Formula & Space group & System & Functional & Result \\
\hline
Ti2RhIr5 & Amm2 & - & DFT (r2SCAN) & ρλ along the worst axis 11.2 ×10⁻¹⁶ Ω m² \\
Cs2UBr6 & Fm-3m & - & r²SCAN+U & mean net atomic charge of Cs from Bader analysis 0.88 e; mean net atomic charge of U from Bader analysis 2.24 e; mean net atomic charge of Br from Bader analysis -0.67 e \\
Bi$_2$Cu(SeO$_3$)$_4$ & P2$_1$/c, No. 14 & - & r²SCAN+U & V$_{zz}$(Bi) -19.1 ×10²¹ V/m²; (V$_{xx}$ − V$_{yy}$)/V$_{zz}$ at the Bi site 0.33; abs(C$_Q$) for Bi 195 MHz; frequency of the uppermost Bi NQR line 32.1 MHz; V$_{zz}$(Cu) -12.9 ×10²¹ V/m²; (V$_{xx}$ − V$_{yy}$)/V$_{zz}$ at the Cu site 0.05 \\
La3Cu2Al2 & Immm & - & DFT (r2SCAN) & electronic density of states at the Fermi level N(E$_F$) 0.70 per eV per atom \\
Sc$_2$MnPd$_9$ & P4/mmm, No. 123 & - & DFT (r2SCAN) & V$_{zz}$(Sc) -0.10 ×10²¹ V/m²; (V$_{xx}$ − V$_{yy}$)/V$_{zz}$ at the Sc site 0.00; abs(C$_Q$) for Sc 0.530 MHz; frequency of the uppermost Sc NQR line 0.113 MHz; V$_{zz}$(Mn) -0.01 ×10²¹ V/m² \\
ErPd2Si2 (erbium palladium silicide) & No. 139 & - & DFT (r2SCAN) & mean net atomic charge of Er from Bader analysis 1.71 e; mean net atomic charge of Pd from Bader analysis -0.84 e; mean net atomic charge of Si from Bader analysis -0.01 e \\
La$_3$Ta$_2$N$_5$Se$_2$ & I4/mmm, No. 139 & - & DFT (r2SCAN) & m$_e$* (∥ ab) 0.14 mₑ \\
Na$_4$Pu$_3$ZrS$_8$ & R$\bar{3}$m, No. 166 & - & DFT (r2SCAN) & formation energy -1.88 eV/atom \\
ZrPdAuAl & P6$_3$mc, No. 186 & - & DFT (r2SCAN) & electronic density of states at the Fermi level N(E$_F$) 0.63 per eV per atom \\
La$_{11}$Ni$_4$Ge$_6$ & C2/m, No. 12 & - & DFT (r2SCAN) & C$_{abs}$/V of a small sphere in water (400–700 nm) 16 μm²/μm³; C$_{abs}$/V of a small sphere in water (700–1350 nm) 4.9 μm²/μm³ \\
MgCoZn12 & C2/m & - & DFT (r2SCAN) & average volume per atom 14.2 A^3/atom \\
SrCaAu$_2$In$_4$ & Amm2, No. 38 & - & DFT (r2SCAN) & L* value 81; CIELAB a* -1; CIELAB b* (+ yellow, − blue) -4; CIELAB chroma C* 4 \\
K$_2$Li$_3$F$_5$ & Amm2, No. 38 & - & r²SCAN with spin–orbit coupling & valence-band spin splitting 0.00 meV; conduction-electron spin splitting 0.00 meV \\
K$_2$MnSi$_4$O$_{10}$ & P$\bar{1}$, No. 2 & - & r²SCAN+U & magnetic moment 0.29 μB/atom \\
Mo2IrB2 & Pnnm & - & DFT (r2SCAN) & mean net atomic charge of Mo from Bader analysis 0.94 e; mean net atomic charge of Ir from Bader analysis -0.83 e; mean net atomic charge of B from Bader analysis -0.52 e \\
TaMnPt2 & I4/mmm & - & DFT (r2SCAN) & average volume per atom 15.2 A^3/atom \\
Fr$_2$RbCuF$_6$ & Fm$\bar{3}$m, No. 225 & - & r²SCAN shifted to the HSE06 gap & photon energy at which the direct absorption coefficient reaches 10 μm⁻¹ 4.30 eV; direct absorption coefficient at 589 nm 0.00 per μm; maximum theoretical PV efficiency for a 0.5-micrometer-thick absorber (direct absorption only) 0.0 % \\
Y3Al5S12 & Ia-3d & - & DFT (r2SCAN) & mean net atomic charge of Y from Bader analysis 2.08 e; mean net atomic charge of Al from Bader analysis 2.37 e; mean net atomic charge of S from Bader analysis -1.51 e \\
TlCu2ICl2 & P21/m & - & r²SCAN+rVV10 & hole eff. mass (17° from a) 3.0 mₑ; effective mass of holes in the b direction 3.2 mₑ; effective hole mass along a direction tilted 17° from the normal to the a–b plane 6.6 mₑ \\
Ba$_2$Zn$_4$GaAl$_3$ & P$\bar{4}$m2, No. 115 & - & DFT (r2SCAN) & mean net atomic charge of Ba from Bader analysis 1.18 e; mean net atomic charge of Zn from Bader analysis -0.75 e; mean net atomic charge of Ga from Bader analysis -0.34 e; mean net atomic charge of Al from Bader analysis 0.33 e \\
LiTmSn & P6$_3$mc, No. 186 & 119Sn Mössbauer effect & DFT (r2SCAN) & mean isomer shift δ with respect to CaSnO$_3$ or SnO$_2$ 1.73 mm/s \\
ScTi$_2$VO$_6$ & P1, No. 1 & - & r²SCAN+U & Pugh ratio (K/G) 2.37; longitudinal speed of sound 8.26 km s⁻¹; v$_t$ 4.29 km s⁻¹; mean acoustic wave velocity 4.80 km s⁻¹; Θ$_D$ 645 K; κ$_{ph}$,min 1.9 W/(m K) \\
Mg$_2$ZrZn$_9$ & R$\bar{3}$m, No. 166 & - & DFT (r2SCAN) & ε$_2$^inter(3 eV) 26; ε$_2$^inter(5 eV) 4.6 \\
Ag$_2$Mg$_3$Br$_8$ & C2/m, No. 12 & - & r²SCAN+rVV10 & E(VB) − E(VB−1) 0.00 eV \\
Ag$_2$ReCl$_7$ & C2/c, No. 15 & - & r²SCAN+rVV10 & formation energy -0.73 eV/atom \\
ZrNbMo$_{14}$ & Cmmm, No. 65 & - & DFT (r2SCAN) & bandwidth of hyperbolic dispersion 0.00 eV; average interband ε₂ between 800 and 2500 nm 37 \\
SrPt$_6$Al$_{12}$ & R$\bar{3}$m, No. 166 & - & DFT (r2SCAN) & DOS at E$_F$ with SOC 0.12 per eV per atom \\
NaSrMnBr$_5$ & C2/c, No. 15 & - & hybrid DFT (HSE06) & calculated smallest direct band-gap energy E$_g$,dir 4.91 eV \\
Sc$_2$Pd$_2$BiSb & Pm, No. 6 & - & DFT (r2SCAN) & formation energy -1.02 eV/atom \\
Sc$_6$RhSe$_2$ & P$\bar{6}$2m, No. 189 & - & DFT (r2SCAN) & electronic density of states at the Fermi level N(E$_F$) 0.85 per eV per atom \\
NaBaIF$_2$ & P4mm, No. 99 & - & r²SCAN+rVV10 & abs(C$_Q$) for Ba 39.6 MHz; frequency of the uppermost Ba NQR line 19.8 MHz; V$_{zz}$(I) 3.16 ×10²¹ V/m²; (V$_{xx}$ − V$_{yy}$)/V$_{zz}$ at the I site 0.00; abs(C$_Q$) for I 52.5 MHz; frequency of the uppermost I NQR line 15.8 MHz \\
Mo3Ru & Pm-3n & - & DFT (r2SCAN) & Mo 4d PDOS per atom integrated over occupied states 5.1; normalized first moment of the occupied Mo 4d projected density of states about E$_F$ -2.93 eV; Ru 4d PDOS per atom integrated over occupied states 7.1; normalized first moment of the occupied Ru 4d projected density of states about E$_F$ -3.21 eV \\